Simulation summary

bare Al(111), recoil ejection of Al from the surface, kick 25° from the outward normal at a random open azimuth to the Al atom, which has 9 Al-Al bonds to the surface and is outermost, 0.83 nm² cell at 0 K, one trajectory after a recoil of 5.38 eV by r²SCAN molecular dynamics -> site-projected magnetic moment of the Al (atomic spheres) at 10.12 fs 0.00 Bohr magnetons, site-projected magnetic moment of the Al (atomic spheres) at 19.36 fs 0.00 Bohr magnetons, site-projected magnetic moment of the Al (atomic spheres) at 29.1 fs 0.00 Bohr magnetons, site-projected magnetic moment of the Al (atomic spheres) at 39.37 fs 0.00 Bohr magnetons, site-projected magnetic moment of the Al (atomic spheres) at 50.34 fs 0.00 Bohr magnetons, site-projected magnetic moment of the Al (atomic spheres) at 62.27 fs 0.00 Bohr magnetons